## polar o-ZrO2 (Pca2_1) with a cation sublattice that is 12.5% Ta and 3.12% vacant, the vacancies compensating the Ta, stress-free, one quasi-random Zr27Ta4O64 cell, uniform polarization reversal with the polar and spacer layers swapping roles
r²SCAN+rVV10 results
remark: not checked against measurements
energy barrier to polarisation reversal, ΔE_b: 43.8 meV per formula unit
relative energy of the reversed state (initial state = 0, dopants not redistributed): 4.1 meV per formula unit
spontaneous polarisation along c, taken as half the switched charge: 53.4 μC/cm2

## cubic diamond (C), Zn at a substitutional site (Zn_C), charge +1, 3 unpaired electrons, no free-carrier scattering
PBEsol (partly with r²SCAN force constants) + T-matrix and Boltzmann transport results
remark: the same calculation in r2SCAN missed its lab check on dopants that give free carriers; leaves out scattering by the defect's spin or reorientation; from a small supercell, whose images affect the defect strongly
defect concentration n_d that lowers κ_L by 10% at 300 K: 1.6e+18 per cm³
defect concentration n_d that lowers κ_L by 50% at 300 K: 2.5e+19 per cm³

## hydroxylated α-Al2O3(0001) with 15.3 bridging OH/nm², reaction O-AlMe(OiPr)* → O-AlHMe* + Me2C=O (β-hydride elimination; following O-H* + AlMe2(OiPr) → O-AlMe(OiPr)* + CH4; the grafted Al is bonded to one O and one OH of the surface), 1.37 nm² cell
transition-state theory on ωB97M-V//r²SCAN+rVV10 results
remark: not checked against measurements; a lower path may exist; the products lie above the transition state
log10(k/s⁻¹) at 100 °C: -16.9
log10(k/s⁻¹) at 200 °C: -10.5
log10(k/s⁻¹) at 300 °C: -6.2
log10(k/s⁻¹) at 400 °C: -3.3

## Mg3Ir [P63/mmc], r2SCAN structure
r²SCAN + SOC + Boltzmann transport with a constant mean free path results
remark: not checked against measurements
orbital MR (B ⊥ I, Bλ = 100 T nm, three-axis average): 1.9 %
orbital MR (B ⊥ I, Bλ = 1000 T nm, three-axis average): 41 %
orbital Δρ_∥/ρ_0 averaged over three axes at Bℓ = 100 T·nm: 0.59 %
orbital Δρ_∥/ρ_0 averaged over three axes at Bℓ = 1000 T·nm: 11 %

## amorphous Ta2O5 film surface with an areal OH density of 4.7/nm², reaction aniline → NHPh* + H* (by N-H scission), 1.27 nm² cell, gas at 10 Pa
transition-state theory on r²SCAN+rVV10 results
remark: this method missed its lab check on sticking probabilities; one patch of a glass that a learned potential made; the product can fall back, so it assumes a further step that takes 1 s; the slab has a lower form; with estimated vibrations
log10 of the site-normalized net reaction rate in s⁻¹ at 150 °C, with competing channels neglected: -10.5
log10 of the site-normalized net reaction rate in s⁻¹ at 250 °C, with competing channels neglected: -9.3
log10 of the site-normalized net reaction rate in s⁻¹ at 350 °C, with competing channels neglected: -10.0
log10 of the site-normalized net reaction rate in s⁻¹ at 450 °C, with competing channels neglected: -10.6

## the reaction CoCl2* + H* → CoCl* + HCl* on Al/Co-terminated CoAl(110)
optB88-vdW//rev-vdW-DF2 results
remark: the same calculation in rev-vdW-DF2 missed its lab check; the program warned about an electronic state
activation energy E_a (reference: reactants adsorbed separately): 2.05 eV

## amorphous In-Ga-O with In:Ga = 1:1, H atom (neighbours In at 1.81 Å (which has 5 O), In at 1.99 Å (5 O); nearest O at 2.65 and 2.88 Å) at an O vacancy holding one H (charge +1; as H on metal; the missing O was bonded to 3 In; nearest metals In at 2.0 Å, In at 2.2 Å, In at 2.5 Å, Ga at 3.4 Å and In at 3.4 Å)
HSE06 on r²SCAN geometries results
remark: such values missed their lab check, which had only other elements; a learned potential made the glass
²H NMR quadrupolar coupling parameter C_Q: 0.070 MHz
asymmetry parameter η of the electric field gradient tensor: 0.15

## conversion of HF and Si(OH)3(NHSiF3) to SiF4 and Si(OH)3(NH2) in an aqueous medium, undissociated molecules at 1 mol/L in pure water, no explicit solvent
ωB97M-V/C-PCM//B3LYP-D4 results
remark: checked against only a few measurements
Gibbs free energy of reaction at 25 °C: -44.3 kJ/mol

## gas-phase dissociative ionization e⁻ + Ni(EtCp)(OH) → Ni(EtCp) + OH⁺ + 2 e⁻
PBE0-D3(BJ)//ωB97X-D3(BJ) results
remark: not checked against measurements
thermochemical onset at 0 K: 17.06 eV

## 180° polarization domain wall on the (110) plane of orthorhombic ZrO2 (space group No. 29, Pca2_1), with the tetragonal pattern reversed and the polar layers in register
r²SCAN+rVV10 results
mean Zr bond length in the bulk-like region of a domain: 2.160 Å
average bond length of Zr at the domain wall: 2.161 Å
mean bond length of Zr at the moving wall's transition state: 2.160 Å

## clean GaN(10-10) surface, C atom (in C2H3O2; bonded to 2 O and C) of reacted acetic acid (split into C2H3O2 (on Ga) and H (on N)), coverage 1.01 per nm²
r²SCAN+rVV10 results
remark: other products may be lower
shortest C–O bond length: 1.26 Å
largest bonded C–O distance: 1.28 Å
bond distance R(C–C): 1.49 Å
height above the topmost non-hydrogen atom of the adsorbate-free surface: 2.2 Å

## InGaZnO4 in the amorphous state, O atom (bonded to 1 In and 2 Zn at 1.88 to 2.07 Å), defect-free, quenched sample 5
LAK on r²SCAN geometries results
remark: such values missed their lab check; a learned potential made the glass
¹⁷O C_Q: 2.50 MHz